compound; symmetry; case; method; remark; result; measured
orthorhombic copper cadmium aluminum telluride Cu2CdAlTe4; Fmm2; -; r²SCAN; -; density of states N(E) averaged over approximately EF ± 0.4 eV 0.503 states/eV per atom; -
Fe5Si2Ge; I4/mmm; -; WC; -; "density of states N(E) averaged over approximately EF ± 0.4 eV 0.660 states/eV per atom; spin polarisation in the vicinity of the Fermi level 28.27 %; maximum spin magnetic moment on a single atom 2.413 Bohr magnetons"; -
monoclinic ordered Sn0.125Ge0.875; Pm; -; GGA-PBEsol; -; density of states N(E) averaged over approximately EF ± 0.4 eV 0.088 states/eV per atom; -
tetragonal strontium zinc aluminum silicide Sr2Zn3Al4Si; P-4m2; neutral interstitial H, periodic cell with 30 atoms; HISS; -; density of states N(E) averaged over approximately EF ± 0.4 eV 0.246 states/eV per atom; -
Hf5Ge3; P63/mcm; -; BEEF-vdW; -; density of states N(E) averaged over approximately EF ± 0.4 eV 0.510 states/eV per atom; -
orthorhombic Ir-Rh-Al compound Ir3Rh3Al2; Pmmm; -; r²SCAN; -; density of states N(E) averaged over approximately EF ± 0.4 eV 0.851 states/eV per atom; -
triclinic CdGeAsP; P1; -; GGA-PBEsol; -; "density of states N(E) averaged over approximately EF ± 0.4 eV 0.280 states/eV per atom; alloy formation enthalpy from the Cm parent compounds CdGeP2 and CdGeAs2 3.950 meV per atom"; -
cubic Sr-Pd-Ag compound SrPdAg4; F-43m; neutral Ag-site vacancy, periodic cell with 24 atoms; HSE; -; density of states N(E) averaged over approximately EF ± 0.4 eV 0.260 states/eV per atom; -
trigonal Au-Cu-In-Sn compound AuCuInSn3; P3m1; neutral Au-site vacancy (next to 1 Au, 1 In and 6 Sn), periodic cell with 36 atoms; vdW-DF3-opt2; -; density of states N(E) averaged over approximately EF ± 0.4 eV 0.420 states/eV per atom; -
Au12Cu3Zn; P4/mmm; neutral Cu-on-Au antisite (site 5 of 5), 32-atom cell; optPBE-vdW; -; density of states N(E) averaged over approximately EF ± 0.4 eV 0.295 states/eV per atom; -
ScIrRh6; Fm-3m; neutral Sc vacancy, 32-atom cell; GGA-PBEsol; -; density of states N(E) averaged over approximately EF ± 0.4 eV 0.987 states/eV per atom; -
orthorhombic strontium rhodium bismuth antimonide Sr2Rh4BiSb3; C222; Cd on the Sb site (5-fold site), 1 of 9 replaced; AM05; -; density of states N(E) averaged over approximately EF ± 0.4 eV 0.637 states/eV per atom; -
tetragonal Mg-Pd-In compound Mg2Pd9In; P4/mmm; Ag on the In site, 1 of 4 replaced; HSE; -; density of states N(E) averaged over approximately EF ± 0.4 eV 0.603 states/eV per atom; -
LaRhPdGa2; P4/nmm; neutral Pd-on-Rh antisite, 30-atom cell; GGA-PBEsol; -; density of states N(E) averaged over approximately EF ± 0.4 eV 0.585 states/eV per atom; -
tetragonal Sr-Ir-Sn compound Sr3Ir4Sn4; I-42m; neutral Sr-site vacancy, periodic cell with 33 atoms; GGA-PBEsol; -; density of states N(E) averaged over approximately EF ± 0.4 eV 0.515 states/eV per atom; -
tetragonal Ir-Pt-Ni-Al compound Ir2PtNiAl4; P4mm; Co on the Ir site (8-fold site), 1 of 8 replaced; GGA-PBEsol; -; density of states N(E) averaged over approximately EF ± 0.4 eV 0.314 states/eV per atom; -
tetragonal hafnium cobalt germanide HfCo4Ge6; I-42m; -; r²SCAN; -; density of states N(E) averaged over approximately EF ± 0.4 eV 0.483 states/eV per atom; -
trigonal BV2; P-3m1; -; LDA; -; density of states N(E) averaged over approximately EF ± 0.4 eV 0.787 states/eV per atom; -
MoRu6Co3; P3m1; -; LDA; -; "density of states N(E) averaged over approximately EF ± 0.4 eV 1.084 states/eV per atom; spin polarisation in the vicinity of the Fermi level -5.89 %; maximum spin magnetic moment on a single atom 1.254 Bohr magnetons"; -
trigonal vanadium cobalt nickel silicide V2CoNi2Si4; P3m1; -; GGA-PBEsol; -; "density of states N(E) averaged over approximately EF ± 0.4 eV 0.673 states/eV per atom; spin polarisation in the vicinity of the Fermi level 15.92 %; maximum spin magnetic moment on a single atom 0.529 Bohr magnetons"; -
tetragonal Y-Pt-Bi compound Y2Pt2Bi; P4/mbm; -; HSE; doubtful; density of states N(E) averaged over approximately EF ± 0.4 eV 0.320 states/eV per atom; -
V2TaMoS8; P-6m2; I substituting for S (site 4 of 4), 1 in 24; r2SCAN+D3(BJ); -; "density of states N(E) averaged over approximately EF ± 0.4 eV 0.308 states/eV per atom; spin polarisation in the vicinity of the Fermi level -34.23 %; total spin magnetic moment of the cell 6.54 Bohr magnetons; maximum spin magnetic moment on a single atom 0.986 Bohr magnetons"; -
cubic Mn-Al compound MnAl; Pm-3m; -; r²SCAN; -; "density of states N(E) averaged over approximately EF ± 0.4 eV 0.507 states/eV per atom; spin polarisation in the vicinity of the Fermi level -39.37 %; maximum spin magnetic moment on a single atom 3.377 Bohr magnetons"; MnAl (τ, P4/mmm): ordered moment 1.94 μB (for Mn)
CaNi4Sn6; I-42m; -; HSE; -; density of states N(E) averaged over approximately EF ± 0.4 eV 0.388 states/eV per atom; -